First-principles data

Within HSE06 + spin-orbit coupling, Ag2CuPTe4 in I-4 is found to have an intrinsic Seebeck coefficient at room temperature with DOS scattering of 495 μV/K, an intrinsic Seebeck coefficient at 600 K with DOS scattering of 199 μV/K and an intrinsic Seebeck coefficient at 900 K with DOS scattering of 123 μV/K.

Sr4Bi2S in Cmce was studied in HSE06 + spin-orbit coupling, where its intrinsic Seebeck coefficient at room temperature with DOS scattering equals -965 μV/K, its intrinsic Seebeck coefficient at 600 K with DOS scattering equals -527 μV/K and its intrinsic Seebeck coefficient at 900 K with DOS scattering equals -357 μV/K.

Within HSE06 + spin-orbit coupling, Ba2Ca2Bi2Se in I4/mmm is found to have an intrinsic Seebeck coefficient at room temperature with DOS scattering of -300 μV/K, an intrinsic Seebeck coefficient at 600 K with DOS scattering of -181 μV/K and an intrinsic Seebeck coefficient at 900 K with DOS scattering of -112 μV/K.

Within HSE06 + spin-orbit coupling, YAgTe2 in P-421m is found to have an intrinsic Seebeck coefficient at 900 K with DOS scattering of 412 μV/K.

Within r2SCAN + spin-orbit coupling, Ag2CdSiTeS3 in Cm (remark: The undoped crystal's own electrons and holes change the coefficient by 10 μV/K or more up to 10¹⁸ per cm³ at 900 K, and the second set's often at heavier doping and lower temperature too. Those values hang on the gap, and on giving electrons and holes the same relaxation time. r2SCAN usually makes a gap too narrow. HSE06 gives these bands a gap of 1.49 eV) is found to have an intrinsic Seebeck coefficient at 600 K with DOS scattering of -794 μV/K and an intrinsic Seebeck coefficient at 900 K with DOS scattering of -527 μV/K.

HfCoAs in Pnma was studied in HSE06 + spin-orbit coupling, where its intrinsic Seebeck coefficient at room temperature with DOS scattering equals -14 μV/K, its intrinsic Seebeck coefficient at 600 K with DOS scattering equals -43 μV/K and its intrinsic Seebeck coefficient at 900 K with DOS scattering equals -50 μV/K.

Ba3Sc2S6 in I4/mmm was studied in r2SCAN + spin-orbit coupling, where its intrinsic Seebeck coefficient at 900 K with DOS scattering equals 176 μV/K.

WSeS in P-6m2 was studied in HSE06 + spin-orbit coupling, where its intrinsic Seebeck coefficient at 600 K with DOS scattering equals -118 μV/K and its intrinsic Seebeck coefficient at 900 K with DOS scattering equals -138 μV/K.

Hf3Ir5B2 in P4/mbm was studied in HSE06 + spin-orbit coupling, where its intrinsic Seebeck coefficient at room temperature with DOS scattering equals 1 μV/K, its intrinsic Seebeck coefficient at 600 K with DOS scattering equals 1 μV/K and its intrinsic Seebeck coefficient at 900 K with DOS scattering equals 0 μV/K.

Within HSE06 + spin-orbit coupling, beta-SnSe is found to have an intrinsic Seebeck coefficient at room temperature with DOS scattering of 477 μV/K, an intrinsic Seebeck coefficient at 600 K with DOS scattering of 159 μV/K and an intrinsic Seebeck coefficient at 900 K with DOS scattering of 31 μV/K.

Within r2SCAN + spin-orbit coupling, ordered AgIn0.5Ga0.5Te2 in I-4 (remark: The undoped crystal's own electrons and holes change the coefficient by 10 μV/K or more up to 10¹⁸ per cm³ at 600 K and up to 10¹⁹ at 900 K, and the second set's often at heavier doping and lower temperature too. Those values hang on the gap, and on giving electrons and holes the same relaxation time. r2SCAN usually makes a gap too narrow. HSE06 gives these bands a gap of 0.93 eV) is found to have an intrinsic Seebeck coefficient at room temperature with DOS scattering of -879 μV/K, an intrinsic Seebeck coefficient at 600 K with DOS scattering of -440 μV/K and an intrinsic Seebeck coefficient at 900 K with DOS scattering of -289 μV/K.

Within r2SCAN + spin-orbit coupling, Ba4As2S in I-42d is found to have an intrinsic Seebeck coefficient at 900 K with DOS scattering of -610 μV/K.

Within HSE06 + spin-orbit coupling, AgIO4 in I41/a is found to have an intrinsic Seebeck coefficient at 900 K with DOS scattering of -846 μV/K.

Within HSE06 + spin-orbit coupling, Zr2Ni2AlBi in I-42d is found to have an intrinsic Seebeck coefficient at 600 K with DOS scattering of -567 μV/K and an intrinsic Seebeck coefficient at 900 K with DOS scattering of -401 μV/K.

Within HSE06 + spin-orbit coupling, ordered In0.25Al0.75Te in P63mc is found to have an intrinsic Seebeck coefficient at 600 K with DOS scattering of 779 μV/K and an intrinsic Seebeck coefficient at 900 K with DOS scattering of 527 μV/K.

Within HSE06 + spin-orbit coupling, Sr2GaGeP in P21/m is found to have an intrinsic Seebeck coefficient at room temperature with DOS scattering of 619 μV/K, an intrinsic Seebeck coefficient at 600 K with DOS scattering of 331 μV/K and an intrinsic Seebeck coefficient at 900 K with DOS scattering of 230 μV/K.